First-principles data

Task: estimate the optB88-vdW//r2SCAN+rVV10 result for the reaction [C6H5O3P]H* + MoCl5 → [C6H5O3P]MoCl4* + HCl at a full inhibitor layer of phenylphosphonic acid (bound by PhPO3H2 → PC6H6O3* + ½ H2; 4.5 per nm²) on TiN (100), bare (1.78 nm² periodic slab model) (remark: not checked against measurements; from a constrained structure, not a true saddle).
Answer: transition-state energy relative to the separated reactants 1.81 eV

Q: What does transition-state theory on optB88-vdW//r2SCAN+rVV10 give for the reaction MoO2Br2 → MoO2Br* + Br* on amorphous-like RuO<sub>2</sub> layer on Ru(0001) with 3.8 surface OH per nm² (modelling Ru's native oxide) (1.57 nm² surface unit cell, gas-phase pressure of 10 Pa) (remark: r2SCAN+rVV10 missed its lab check on sticking probabilities; includes a change of the surface's moments; its electronic state is in doubt; one patch of a glass that a learned potential made; the adsorbed molecule has a nearly broken bond; the product can fall back, so it assumes a further step that takes 1 s; the product may have a lower form; the saddle may be that of another motion; with estimated vibrations)?
A: The common logarithm of the net per-site reaction rate in s⁻¹ at 150 °C, competition from other reactions ignored is -9.7, the common logarithm of the net per-site reaction rate in s⁻¹ at 250 °C, competition from other reactions ignored is -7.8, the common logarithm of the net per-site reaction rate in s⁻¹ at 350 °C, competition from other reactions ignored is -6.6 and the common logarithm of the net per-site reaction rate in s⁻¹ at 450 °C, competition from other reactions ignored is -7.1.

Task: estimate the r2SCAN+rVV10 result for HfCl4 adsorbed on a full inhibitor layer of (dimethylamino)trimethylsilane (bound by SiMe3(NMe2) → SiC5H14N* + ½ H2; 1.9 per nm²) on bare Cu(110) slab (1.08 nm² periodic slab model) (remark: not checked against measurements).
Answer: adsorption energy for molecular (undissociated) adsorption, negative if favourable -1.19 eV

Q: What does RPBE//r2SCAN+rVV10 give for the reaction aniline → C6H6N* + H* (by C-H scission) on clean CoSi<sub>2</sub>(111) whose top three atomic planes are Si, Co and Si, in that order (1.10 nm² periodic slab model) (remark: r2SCAN+rVV10 missed its lab check on barriers)?
A: The activation barrier from the adsorbed state is 1.07 eV and the transition-state energy relative to the separated reactants is 1.03 eV.

Q: What does rev-vdW-DF2//r2SCAN+rVV10 give for the reaction MoCl5 → MoCl4* + Cl* at a full inhibitor layer of acetylacetone (enol) (bound by Hacac + OH* → C5H7O2* + H2O; 3.3 per nm²) on amorphous HfO<sub>2</sub> with 6.7 OH/nm² (1.19 nm² periodic slab model) (remark: not checked against measurements; in the adsorbed product the ligand only bridges to the surface; one patch of a glass that a learned potential made)?
A: The energy change of reaction from isolated reactants to adsorbed products is 0.67 eV.

Task: estimate the transition-state theory on r2SCAN+rVV10 result for the reaction C3H10NSi* → CH3* + C2H7NSi* at a full inhibitor layer of hexamethyldisilazane (bound by SiMe3(NHSiMe3) → SiC3H10N* + SiC3H9*; 1.3 per nm²) on bare Mo(110) (1.54 nm² cell) (remark: this method missed its lab check on layers' densities and losses; the products may lie far above their lowest places; with estimated vibrations).
Answer: log k<sub>b</sub> (base 10, backward reaction, s⁻¹) at 250 °C -0.7

Task: estimate the transition-state theory on optB88-vdW//r2SCAN+rVV10 result for tricarbonyl(trimethylenemethane)ruthenium adsorbed on a full inhibitor layer of butylamine (bound by BuNH2 → C4H10N* + ½ H2; 2.5 per nm²) on bare Ru(0001) slab (1.57 nm² surface unit cell, gas-phase pressure of 10 Pa) (remark: not checked against measurements; it binds more strongly between the inhibitors; with estimated vibrations).
Answer: log10 θ<sub>eq</sub> of the intact molecule at 250 °C, neglecting reactions -6.7

Task: estimate the transition-state theory on r2SCAN+rVV10 result for Mo(CO)6 adsorbed on a full inhibitor layer of (dimethylamino)dimethyl(octyl)silane (bound by SiMe2(nOct)(NMe2) + H* → SiC10H23* + C2H7N; 2.8 per nm²) on amorphous SiO2 with 4.1 OH per nm² (1.45 nm² cell, gas at 10 Pa) (remark: not checked against measurements; one patch of a glass that a learned potential made; the slab has a lower form; with estimated vibrations).
Answer: log10 θ<sub>eq</sub> of the intact molecule at 250 °C, neglecting reactions -6.0

Q: What does rev-vdW-DF2//r2SCAN+rVV10 give for the reaction Ru(tmm)(CO)3 → C7H5O3Ru* + H* (by C-H scission, and then H2O leaves to the gas; Ru(tmm)(CO)3 = tricarbonyl(trimethylenemethane)ruthenium) at a full inhibitor layer of butylphosphonic acid (bound by BuPO3H2 → PC4H10O3* + H*; 2.8 per nm²) on wurtzite CoO(0001) with 5.7 bridging OH per nm² (a model of cobalt's native oxide) (1.40 nm² cell) (remark: not checked against measurements; this method nearly closes the oxide's gap)?
A: The energy change of reaction from isolated reactants to adsorbed products is 1.64 eV and the ΔE, separated reactants → separated products is 2.37 eV.

Q: What does transition-state theory on ωB97M-V//r2SCAN+rVV10 give for the reaction O-[C3H9Si]* + HfCl4 → O-HfCl3* + [C3H9Si]Cl at a full inhibitor layer of (dimethylamino)trimethylsilane (bound by SiMe3(NMe2) + H* → SiC3H9* + C2H7N; 2.8 per nm²), less one molecule per cell, on wurtzite-phase ZnO(0001) hydroxylated to a coverage of 5.6 bridge-bonded OH per nm² (1.44 nm² surface unit cell, gas-phase pressure of 10 Pa) (remark: not checked against measurements; an unconfirmed saddle; the polar slab has an unscreened field; with estimated vibrations)?
A: The log10 of the first-order rate constant for reaction of the adsorbed species, in s⁻¹, at 250 °C is -10.7.

Task: estimate the transition-state theory on rev-vdW-DF2//r2SCAN+rVV10 result for the reaction O-H* + WF6 → O-WF5* + HF at a full inhibitor layer of (dimethylamino)trimethylsilane (bound by SiMe3(NMe2) + H* → SiC3H9* + C2H7N; 2.7 per nm²) on amorphous Al<sub>2</sub>O<sub>3</sub> with 7.2 OH/nm² (1.11 nm² surface unit cell, gas-phase pressure of 10 Pa) (remark: not checked against measurements; one patch of a glass that a learned potential made; the slab has a lower form; with estimated vibrations).
Answer: log10 of the first-order rate constant for reaction of the adsorbed species, in s⁻¹, at 400 °C 0.2

Q: What does rev-vdW-DF2//r2SCAN+rVV10 give for the reaction AlEt3 → C6H14Al* + H* (by C-H scission; AlEt3 = triethylaluminium) at a full inhibitor layer of butanethiol (bound by BuSH → C4H9S* + ½ H2; 6.1 per nm²), less one molecule per cell, on bare W(110) (1.48 nm² cell) (remark: not checked against measurements; from a constrained structure, not a true saddle; the inhibitors move aside, over an unknown barrier; the reference layer relaxed to a lower form; the top may be a constrained point on the way into the layer)?
A: The transition-state energy relative to the separated reactants is 0.83 eV and the inhibitor-induced shift in transition-state energy (inhibited minus uninhibited surface, each at its best site) is 2.74 eV.

Task: estimate the r2SCAN+rVV10 result for the reaction Ru(tmm)(CO)3 → Ru(tmm)(CO)2* + CO* (Ru(tmm)(CO)3 = tricarbonyl(trimethylenemethane)ruthenium) at a full inhibitor layer of butanethiol (bound by BuSH → C4H9S* + H*; 4.4 per nm²), less one molecule per cell, on bare NiSi(010), in the setting Pnma, whose b is the shortest axis (1.13 nm² cell) (remark: not checked against measurements; the reference layer relaxed to a lower form; the slab has a lower form).
Answer: transition-state energy relative to the separated reactants 1.90 eV, activation barrier from the adsorbed state 2.23 eV, inhibitor-induced shift in transition-state energy (inhibited minus uninhibited surface, each at its best site) 3.38 eV and energy change of reaction from isolated reactants to adsorbed products 0.40 eV

Q: What does rev-vdW-DF2//r2SCAN+rVV10 give for the reaction Ru(PhEt)* + H2 → Ru(PhEt)(H2) (which leaves the surface, with the co-reactant's H-H bond parted) on amorphous Si3N4 with 4.3 NH2 and 4.3 NH per nm², carrying the product of Ru(PhEt)(Et-chd) → Ru(PhEt)* + Et-chd (1.16 nm² periodic slab model) (remark: not checked against measurements; a higher saddle may lie on the way; a lower path may exist; a spin crossing wasn't calculated; includes a rearrangement of the surface; its edge-sharing tetrahedra may be unusually reactive; its electronic state is in doubt; one patch of a glass that a learned potential made; the precursor's own reaction is doubtful; the reference surface relaxed to a lower form; the slab has a lower form; the surface rearranged as it relaxed)?
A: The activation barrier from the adsorbed state is 0.29 eV.

Q: What does r2SCAN+rVV10 give for an inhibitor layer of butanethiol (bound by BuSH → C4H9S* + ½ H2) on bare Rh(111) slab (lateral cell area 0.99 nm², 1.0 molecules per square nanometre)?
A: The Φ is 4.23 eV.

Task: estimate the transition-state theory on r2SCAN+rVV10 result for H2 adsorbed on MoO<sub>2</sub>(acac)2-exposed amorphous Ta<sub>2</sub>O<sub>5</sub> (4.7 OH·nm⁻²) carrying O-MoO<sub>2</sub>(acac)* from reaction with O-H*, with Hacac released (1.27 nm² periodic slab model) (remark: not checked against measurements; one patch of a glass that a learned potential made; the precursor's own reaction is doubtful; the reference surface relaxed to a lower form; the slab has a lower form).
Answer: E<sub>a</sub>(molecular desorption, 250 °C) in the Arrhenius rate law 0.02 eV, log10 of the prefactor of molecular desorption in s⁻¹ at 250 °C 13.3, log10 of the molecular desorption rate constant in s⁻¹ at 250 °C 13.0, log10 of the molecular desorption rate constant in s⁻¹ at 350 °C 13.0 and log10 of the molecular desorption rate constant in s⁻¹ at 450 °C 13.1

Task: estimate the transition-state theory on optB88-vdW//r2SCAN+rVV10 result for the reaction [C2H3O2]* + MoCl5 → Cl* + [C2H3O2]MoCl4* at a full inhibitor layer of acetic acid (bound by AcOH + OH* → C2H3O2* + H2O; 4.1 per nm²) on a-MoO<sub>3</sub> with 4.1 OH/nm² (Mo native oxide model) (1.46 nm² surface unit cell, gas-phase pressure of 10 Pa) (remark: not checked against measurements; a structure isn't fully relaxed; from a constrained structure, not a true saddle; one patch of a glass that a learned potential made; the product can fall back, so it assumes a further step that takes 1 s; the reference layer relaxed to a lower form; with estimated vibrations).
Answer: common logarithm of the net per-site reaction rate in s⁻¹ at 250 °C, competition from other reactions ignored -4.1, common logarithm of the net per-site reaction rate in s⁻¹ at 400 °C, competition from other reactions ignored -6.2 and common logarithm of the net per-site reaction rate in s⁻¹ at 550 °C, competition from other reactions ignored -7.5

Q: What does transition-state theory on r2SCAN+rVV10 give for the reaction Si-H* + MoOCl4 → Si-(MoOCl4·H)* on Si(100) (2×1) reconstructed surface with every dimer atom capped by one H (1.18 nm² surface unit cell, gas-phase pressure of 10 Pa) (remark: this method missed its lab check on sticking probabilities; a higher saddle may lie on the way; an electron probably moves on adsorption; the product can fall back, so it assumes a further step that takes 1 s; with estimated vibrations)?
A: The common logarithm of the net per-site reaction rate in s⁻¹ at 150 °C, competition from other reactions ignored is -7.6, the common logarithm of the net per-site reaction rate in s⁻¹ at 250 °C, competition from other reactions ignored is -8.6, the common logarithm of the net per-site reaction rate in s⁻¹ at 350 °C, competition from other reactions ignored is -9.2 and the common logarithm of the net per-site reaction rate in s⁻¹ at 450 °C, competition from other reactions ignored is -9.6.